[DFT (PBEsol)] Ag2ScAlO4 [P-3m1, no. 164], 1 + 1 superlattice: shear modulus (Hill average) = 46.83 GPa, Young's modulus (Hill average) = 127.2 GPa, highest zone-centre vibration of the computed cell = 708.9 cm⁻¹, Poisson's ratio (Hill average) = 0.358
[CAM-B3LYP] ordered Mg0.25Cd0.25Zn0.5Se0.25S0.75 [Cm, no. 8]: shear modulus (Hill average) = 27.99 GPa, Young's modulus (Hill average) = 73.53 GPa, highest zone-centre vibration of the computed cell = 357.1 cm⁻¹, energy of mixing from MgCdZn2Se4 and MgCdZn2S4 in the I-42m structure = 4.894 meV/atom, Poisson's ratio (Hill average) = 0.314, longitudinal speed of sound in a polycrystal = 5.053 km/s
[PET-OMat-S+D3(BJ) (machine-learned potential)] YMoN3 [Pmc21]: shear modulus (Hill average) = 70.44 GPa, Young's modulus (Hill average) = 181.7 GPa, Poisson's ratio (Hill average) = 0.289, longitudinal speed of sound in a polycrystal = 6.358 km/s, transverse speed of sound in a polycrystal = 3.461 km/s, elastic Debye temperature = 491.2 K
[DFT (PBEsol)] Zr4O2SbS [P-6m2, no. 187]: shear modulus (Hill average) = 63.30 GPa, Young's modulus (Hill average) = 167.5 GPa, elastic constant C11 = 210.8 GPa, elastic constant C12 = 117.7 GPa, elastic constant C13 = 126.3 GPa, elastic constant C33 = 271.6 GPa
[DFT (PBEsol)] Na2BaSnCl6 [R3, no. 146]: shear modulus (Hill average) = 6.58 GPa, Young's modulus (Hill average) = 17.68 GPa, elastic constant C11 = 30.52 GPa, elastic constant C12 = 18.65 GPa, elastic constant C13 = 14.42 GPa
[rigid-ion Morse (force field)] BaSr2ZnSi2O8 [P-3m1, no. 164]: shear modulus (Hill average) = 46.52 GPa, Young's modulus (Hill average) = 119.4 GPa, elastic constant C11 = 157.7 GPa, elastic constant C12 = 69.06 GPa, elastic constant C13 = 36.06 GPa, elastic constant C33 = 229.3 GPa
[PET-OMAD-S (machine-learned potential)] TiNb2MoN4 [Pmm2, no. 25]: shear modulus (Hill average) = 168.4 GPa, Young's modulus (Hill average) = 425.1 GPa, Poisson's ratio (Hill average) = 0.263, longitudinal speed of sound in a polycrystal = 8.069 km/s, transverse speed of sound in a polycrystal = 4.579 km/s, elastic Debye temperature = 704.3 K
[HISS] B6Ge [R-3m]: shear modulus (Hill average) = 109.2 GPa, Young's modulus (Hill average) = 272.1 GPa, elastic constant C11 = 457.0 GPa, elastic constant C12 = 110.9 GPa, elastic constant C13 = 60.11 GPa, elastic constant C33 = 284.1 GPa
[PET-OMAD-S (machine-learned potential)] copper thiophosphate (Cu3PS4) [P-43m, no. 215]: shear modulus (Hill average) = 33.53 GPa, Young's modulus (Hill average) = 89.89 GPa, elastic constant C11 = 121.2 GPa, elastic constant C12 = 80.39 GPa, elastic constant C44 = 46.74 GPa, Poisson's ratio (Hill average) = 0.341
[DFT (PBEsol)] Rb3HCl2 [P-3m1, no. 164]: shear modulus (Hill average) = 7.87 GPa, Young's modulus (Hill average) = 19.92 GPa, elastic constant C11 = 23.05 GPa, elastic constant C12 = 8.61 GPa, elastic constant C13 = 10.51 GPa
[MACE-MPA-0 (machine-learned potential)] ordered In0.25Ga0.75P0.75Sb0.25 [R3m, no. 160]: shear modulus (Hill average) = 21.53 GPa, Young's modulus (Hill average) = 57.46 GPa, elastic constant C11 = 83.14 GPa, elastic constant C12 = 31.02 GPa, elastic constant C13 = 49.17 GPa, elastic constant C33 = 111.3 GPa
[MACE-MPA-0 (machine-learned potential)] Na2RuZnC6N6 [Fm-3m]: shear modulus (Hill average) = 8.88 GPa, Young's modulus (Hill average) = 25.50 GPa, elastic constant C11 = 92.82 GPa, elastic constant C12 = 51.83 GPa, elastic constant C44 = 4.68 GPa, Poisson's ratio (Hill average) = 0.435
[PET-OMAD-S (machine-learned potential)] Y3ScP4 [Pm-3m]: shear modulus (Hill average) = 51.77 GPa, Young's modulus (Hill average) = 131.0 GPa, highest zone-centre vibration of the computed cell = 296.6 cm⁻¹, energy of mixing from ScP and YP in the Fm-3m structure = 34.82 meV/atom, Poisson's ratio (Hill average) = 0.265, longitudinal speed of sound in a polycrystal = 6.165 km/s
[PET-OMAD-S (machine-learned potential)] BaSnZnSb2 [Cmc2_1, no. 36]: shear modulus (Hill average) = 21.83 GPa, Young's modulus (Hill average) = 55.07 GPa, Poisson's ratio (Hill average) = 0.261, longitudinal speed of sound in a polycrystal = 3.272 km/s, transverse speed of sound in a polycrystal = 1.860 km/s, elastic Debye temperature = 198.7 K
[MACE-MPA-0 (machine-learned potential)] Na2TlInBr4 [P2/m, no. 10]: shear modulus (Hill average) = 7.34 GPa, Young's modulus (Hill average) = 19.28 GPa, Poisson's ratio (Hill average) = 0.314, longitudinal speed of sound in a polycrystal = 2.514 km/s, transverse speed of sound in a polycrystal = 1.309 km/s, elastic Debye temperature = 135.7 K
[PET-OMat-S (machine-learned potential)] Ti3MoCo2 [Fmm2, no. 42]: shear modulus (Hill average) = 38.89 GPa, Young's modulus (Hill average) = 108.2 GPa, Poisson's ratio (Hill average) = 0.391, longitudinal speed of sound in a polycrystal = 5.617 km/s, transverse speed of sound in a polycrystal = 2.374 km/s, elastic Debye temperature = 329.0 K